First-principles data

r²SCAN+rVV10 gives CuP4Se4I (Cmce) a root-mean-square displacement of Cu along one axis at 0 K of 0.051 Å, a root-mean-square displacement of P along one axis at 0 K of 0.053 Å, a root-mean-square displacement of Se along one axis at 0 K of 0.051 Å and a root-mean-square displacement of I along one axis at 0 K of 0.048 Å.

DFT-r2SCAN gives Ag3Zr2F14 (P-1) a root-mean-square displacement of Ag along one axis at 0 K of 0.040 Å, a root-mean-square displacement of Zr along one axis at 0 K of 0.036 Å and a root-mean-square displacement of F along one axis at 0 K of 0.074 Å.

r²SCAN+U gives gamma-MnO2 (C2/m) a root-mean-square displacement of Mn along one axis at 0 K of 0.034 Å and a root-mean-square displacement of O along one axis at 0 K of 0.050 Å.

r²SCAN+rVV10 gives Al2Te5 (I4/m) a root-mean-square displacement of Al along one axis at 0 K of 0.055 Å and a root-mean-square displacement of Te along one axis at 0 K of 0.042 Å.

r²SCAN+rVV10 predicts that AgHgSI (P212121) has a root-mean-square displacement of Ag along one axis at 0 K of 0.061 Å, a root-mean-square displacement of Hg along one axis at 0 K of 0.047 Å, a root-mean-square displacement of S along one axis at 0 K of 0.056 Å and a root-mean-square displacement of I along one axis at 0 K of 0.049 Å.

DFT-r2SCAN predicts that GdLiO2 (Pnma) has a root-mean-square displacement of Li along one axis at 0 K of 0.085 Å, a root-mean-square displacement of Gd along one axis at 0 K of 0.031 Å and a root-mean-square displacement of O along one axis at 0 K of 0.057 Å.

DFT-r2SCAN predicts that Mn5GaSe8 (F-43m) has a root-mean-square displacement of Mn along one axis at 0 K of 0.049 Å, a root-mean-square displacement of Ga along one axis at 0 K of 0.045 Å and a root-mean-square displacement of Se along one axis at 0 K of 0.045 Å.

r²SCAN+U gives Fr2LiCeBr6 (Fm-3m) a root-mean-square displacement of Fr along one axis at 0 K of 0.050 Å, a root-mean-square displacement of Li along one axis at 0 K of 0.118 Å, a root-mean-square displacement of Ce along one axis at 0 K of 0.040 Å and a root-mean-square displacement of Br along one axis at 0 K of 0.060 Å.

DFT-r2SCAN predicts that bromapatite (Ca5P3O12Br) has a root-mean-square displacement of Ca along one axis at 0 K of 0.050 Å, a root-mean-square displacement of P along one axis at 0 K of 0.041 Å, a root-mean-square displacement of O along one axis at 0 K of 0.061 Å and a root-mean-square displacement of Br along one axis at 0 K of 0.047 Å.

r²SCAN+rVV10 predicts that BaTeS3 (Pnma) has a root-mean-square displacement of Ba along one axis at 0 K of 0.045 Å, a root-mean-square displacement of Te along one axis at 0 K of 0.039 Å and a root-mean-square displacement of S along one axis at 0 K of 0.061 Å.

r²SCAN+U gives Co3TeO8 (P63mc) a root-mean-square displacement of Co along one axis at 0 K of 0.033 Å, a root-mean-square displacement of Te along one axis at 0 K of 0.027 Å and a root-mean-square displacement of O along one axis at 0 K of 0.049 Å.

DFT-r2SCAN gives Pd2LaGe2 (I4/mmm) a root-mean-square displacement of La along one axis at 0 K of 0.036 Å, a root-mean-square displacement of Pd along one axis at 0 K of 0.044 Å and a root-mean-square displacement of Ge along one axis at 0 K of 0.043 Å.

DFT-r2SCAN predicts that MnZn2CuSe4 (I-42m) has a root-mean-square displacement of Cu along one axis at 0 K of 0.052 Å, a root-mean-square displacement of Zn along one axis at 0 K of 0.050 Å, a root-mean-square displacement of Mn along one axis at 0 K of 0.050 Å and a root-mean-square displacement of Se along one axis at 0 K of 0.044 Å.

r²SCAN+U predicts that NiK2F4 (I4/mmm) has a root-mean-square displacement of K along one axis at 0 K of 0.059 Å, a root-mean-square displacement of Ni along one axis at 0 K of 0.040 Å and a root-mean-square displacement of F along one axis at 0 K of 0.067 Å.

DFT-r2SCAN predicts that ZnCO3 (Pnma) has a root-mean-square displacement of Zn along one axis at 0 K of 0.044 Å, a root-mean-square displacement of C along one axis at 0 K of 0.050 Å and a root-mean-square displacement of O along one axis at 0 K of 0.058 Å.

r²SCAN+rVV10 gives YB (Cmcm) a root-mean-square displacement of Y along one axis at 0 K of 0.039 Å and a root-mean-square displacement of B along one axis at 0 K of 0.059 Å.

DFT-r2SCAN gives KGaPH (P3m1) a root-mean-square displacement of K along one axis at 0 K of 0.066 Å, a root-mean-square displacement of Ga along one axis at 0 K of 0.045 Å, a root-mean-square displacement of P along one axis at 0 K of 0.053 Å and a root-mean-square displacement of H along one axis at 0 K of 0.141 Å.

DFT-r2SCAN gives YAl2Si2 (P-3m1) a root-mean-square displacement of Y along one axis at 0 K of 0.040 Å, a root-mean-square displacement of Al along one axis at 0 K of 0.054 Å and a root-mean-square displacement of Si along one axis at 0 K of 0.050 Å.

DFT-r2SCAN gives CaSeO4 (Cmce) a root-mean-square displacement of Ca along one axis at 0 K of 0.049 Å, a root-mean-square displacement of Se along one axis at 0 K of 0.037 Å and a root-mean-square displacement of O along one axis at 0 K of 0.064 Å.

r²SCAN+rVV10 predicts that K2GeAs2 (Ibam) has a root-mean-square displacement of K along one axis at 0 K of 0.068 Å, a root-mean-square displacement of Ge along one axis at 0 K of 0.043 Å and a root-mean-square displacement of As along one axis at 0 K of 0.049 Å.

DFT-r2SCAN gives ZnF2 (Pbcn) a root-mean-square displacement of Zn along one axis at 0 K of 0.042 Å and a root-mean-square displacement of F along one axis at 0 K of 0.062 Å.

DFT-r2SCAN gives Ca2Sb2O7 (Imma) a root-mean-square displacement of Ca along one axis at 0 K of 0.052 Å, a root-mean-square displacement of Sb along one axis at 0 K of 0.028 Å and a root-mean-square displacement of O along one axis at 0 K of 0.056 Å.

DFT-r2SCAN gives V3LaO9 (P21/m) a root-mean-square displacement of La along one axis at 0 K of 0.037 Å, a root-mean-square displacement of V along one axis at 0 K of 0.040 Å and a root-mean-square displacement of O along one axis at 0 K of 0.063 Å.

DFT-r2SCAN gives ZnNd2BaS5 (I4/mcm) a root-mean-square displacement of Ba along one axis at 0 K of 0.042 Å, a root-mean-square displacement of Nd along one axis at 0 K of 0.036 Å, a root-mean-square displacement of Zn along one axis at 0 K of 0.045 Å and a root-mean-square displacement of S along one axis at 0 K of 0.055 Å.

r²SCAN+rVV10 predicts that RbSnSe2S (P-1) has a root-mean-square displacement of Rb along one axis at 0 K of 0.060 Å, a root-mean-square displacement of Sn along one axis at 0 K of 0.041 Å, a root-mean-square displacement of Se along one axis at 0 K of 0.051 Å and a root-mean-square displacement of S along one axis at 0 K of 0.059 Å.

r²SCAN+U predicts that Lu2CoS2O14Te2 (P-1) has a root-mean-square displacement of Lu along one axis at 0 K of 0.032 Å, a root-mean-square displacement of Co along one axis at 0 K of 0.042 Å, a root-mean-square displacement of Te along one axis at 0 K of 0.035 Å, a root-mean-square displacement of S along one axis at 0 K of 0.042 Å and a root-mean-square displacement of O along one axis at 0 K of 0.061 Å.

DFT-r2SCAN predicts that MgGaF6 (Fm-3m) has a root-mean-square displacement of Mg along one axis at 0 K of 0.053 Å, a root-mean-square displacement of Ga along one axis at 0 K of 0.041 Å and a root-mean-square displacement of F along one axis at 0 K of 0.075 Å.

DFT-r2SCAN gives Cr3Se3S (Cm) a root-mean-square displacement of Cr along one axis at 0 K of 0.044 Å, a root-mean-square displacement of Se along one axis at 0 K of 0.041 Å and a root-mean-square displacement of S along one axis at 0 K of 0.049 Å.

DFT-r2SCAN gives Co8Mn3Si5 (Pm-3m) a root-mean-square displacement of Mn along one axis at 0 K of 0.037 Å, a root-mean-square displacement of Co along one axis at 0 K of 0.037 Å and a root-mean-square displacement of Si along one axis at 0 K of 0.045 Å.

r²SCAN+rVV10 gives InMgSb (Pnma) a root-mean-square displacement of Mg along one axis at 0 K of 0.067 Å, a root-mean-square displacement of In along one axis at 0 K of 0.053 Å and a root-mean-square displacement of Sb along one axis at 0 K of 0.044 Å.

r²SCAN+rVV10 predicts that HgGeTe (P3m1) has a root-mean-square displacement of Hg along one axis at 0 K of 0.043 Å, a root-mean-square displacement of Ge along one axis at 0 K of 0.051 Å and a root-mean-square displacement of Te along one axis at 0 K of 0.042 Å.

DFT-r2SCAN gives Sc2CuAgO4 (P-6m2) a root-mean-square displacement of Ag along one axis at 0 K of 0.044 Å, a root-mean-square displacement of Cu along one axis at 0 K of 0.052 Å, a root-mean-square displacement of Sc along one axis at 0 K of 0.042 Å and a root-mean-square displacement of O along one axis at 0 K of 0.053 Å.